First-principles data

At the DFT (r2SCAN) level, LaNi4Al6 (P-6m2) shows an average QTAIM atomic volume of La of 21.0 Å³, an average QTAIM atomic volume of Ni of 22.7 Å³ and an average QTAIM atomic volume of Al of 8.9 Å³.
At the r²SCAN+rVV10 level, Cs2Se2Cl (C2/m, monoclinic) shows an average QTAIM atomic volume of Cs of 39.0 Å³, an average QTAIM atomic volume of Se of 34.4 Å³ and an average QTAIM atomic volume of Cl of 39.6 Å³.
At the DFT (r2SCAN) level, Co6Ga5Al (Cmmm, orthorhombic) shows an average QTAIM atomic volume of Co of 12.8 Å³, an average QTAIM atomic volume of Ga of 11.5 Å³ and an average QTAIM atomic volume of Al of 5.2 Å³.
At the r²SCAN+rVV10 level, PN4H8Cl (Pbcn) shows an average QTAIM atomic volume of P of 3.6 Å³, an average QTAIM atomic volume of N of 18.2 Å³, an average QTAIM atomic volume of H of 3.3 Å³ and an average QTAIM atomic volume of Cl of 34.1 Å³.
According to DFT (r2SCAN), hexagonal Ce3Al has an average QTAIM atomic volume of Ce of 26.4 Å³ and an average QTAIM atomic volume of Al of 26.6 Å³.
According to r²SCAN+rVV10, C5H2N4 (Pca2_1, orthorhombic) has an average QTAIM atomic volume of C of 8.8 Å³, an average QTAIM atomic volume of H of 2.4 Å³ and an average QTAIM atomic volume of N of 19.7 Å³.
At the DFT (r2SCAN) level, SrGeP2 (C2/c, monoclinic) shows an average QTAIM atomic volume of Sr of 19.9 Å³, an average QTAIM atomic volume of Ge of 16.3 Å³ and an average QTAIM atomic volume of P of 30.5 Å³.
According to r²SCAN+rVV10, Cs4HBrCl2 (P2/m) has an average QTAIM atomic volume of Cs of 41.6 Å³, an average QTAIM atomic volume of H of 26.4 Å³, an average QTAIM atomic volume of Br of 45.6 Å³ and an average QTAIM atomic volume of Cl of 39.9 Å³.
At the DFT (r2SCAN) level, Au2Ga (Cmc2_1, orthorhombic) shows an average QTAIM atomic volume of Au of 19.6 Å³ and an average QTAIM atomic volume of Ga of 12.4 Å³.
According to DFT (r2SCAN), ThNH (F-43m, cubic) has an average QTAIM atomic volume of Th of 19.3 Å³, an average QTAIM atomic volume of N of 16.7 Å³ and an average QTAIM atomic volume of H of 7.8 Å³.
At the r²SCAN+rVV10 level, In2SnSe4 (P-42m) shows an average QTAIM atomic volume of In of 21.5 Å³, an average QTAIM atomic volume of Sn of 31.0 Å³ and an average QTAIM atomic volume of Se of 38.2 Å³.
At the DFT (r2SCAN) level, Sc3Ge7 (Cmmm) shows an average QTAIM atomic volume of Sc of 11.3 Å³ and an average QTAIM atomic volume of Ge of 21.1 Å³.
According to DFT (r2SCAN), HfCrSi (Pnma, orthorhombic) has an average QTAIM atomic volume of Hf of 14.4 Å³, an average QTAIM atomic volume of Cr of 13.1 Å³ and an average QTAIM atomic volume of Si of 19.9 Å³.
At the DFT (r2SCAN) level, Sc12Cu6In (Im-3, cubic) shows an average QTAIM atomic volume of Sc of 14.8 Å³, an average QTAIM atomic volume of Cu of 25.6 Å³ and an average QTAIM atomic volume of In of 43.1 Å³.
According to r²SCAN+U+rVV10, Ca3MnI8 (R-3m, rhombohedral) has an average QTAIM atomic volume of Ca of 14.4 Å³, an average QTAIM atomic volume of Mn of 14.1 Å³ and an average QTAIM atomic volume of I of 50.6 Å³.
At the DFT (r2SCAN) level, CaMg5Pd6 (P2/m, monoclinic) shows an average QTAIM atomic volume of Ca of 11.9 Å³, an average QTAIM atomic volume of Mg of 5.8 Å³ and an average QTAIM atomic volume of Pd of 26.5 Å³.
At the DFT (r2SCAN) level, ScPdAuAl (F-43m, cubic) shows an average QTAIM atomic volume of Sc of 10.0 Å³, an average QTAIM atomic volume of Pd of 21.6 Å³, an average QTAIM atomic volume of Au of 25.4 Å³ and an average QTAIM atomic volume of Al of 9.8 Å³.
According to DFT (r2SCAN), Ca2Pt7AlAs3 (I-4m2, tetragonal) has an average QTAIM atomic volume of Ca of 12.9 Å³, an average QTAIM atomic volume of Pt of 21.2 Å³, an average QTAIM atomic volume of Al of 5.7 Å³ and an average QTAIM atomic volume of As of 17.6 Å³.
At the DFT (r2SCAN) level, AgFe2S3 (P2_1/c, monoclinic) shows an average QTAIM atomic volume of Ag of 21.5 Å³, an average QTAIM atomic volume of Fe of 12.1 Å³ and an average QTAIM atomic volume of S of 26.1 Å³.
At the DFT (r2SCAN) level, Fe5CuAl6 (Cmmm, orthorhombic) shows an average QTAIM atomic volume of Fe of 16.5 Å³, an average QTAIM atomic volume of Cu of 15.5 Å³ and an average QTAIM atomic volume of Al of 9.1 Å³.
According to r²SCAN+rVV10, LiBiMgBr6 (P-31c, trigonal) has an average QTAIM atomic volume of Li of 4.2 Å³, an average QTAIM atomic volume of Bi of 21.8 Å³, an average QTAIM atomic volume of Mg of 5.9 Å³ and an average QTAIM atomic volume of Br of 37.1 Å³.
According to r²SCAN+rVV10, Ba2ZnAs2 (Cmc2_1, orthorhombic) has an average QTAIM atomic volume of Ba of 29.5 Å³, an average QTAIM atomic volume of Zn of 19.2 Å³ and an average QTAIM atomic volume of As of 39.8 Å³.
According to DFT (r2SCAN), Y2Sc5 (C2/m, monoclinic) has an average QTAIM atomic volume of Y of 27.0 Å³ and an average QTAIM atomic volume of Sc of 27.8 Å³.
At the DFT (r2SCAN) level, Co2Ge3Se3 (R-3) shows an average QTAIM atomic volume of Co of 11.9 Å³, an average QTAIM atomic volume of Ge of 17.1 Å³ and an average QTAIM atomic volume of Se of 22.4 Å³.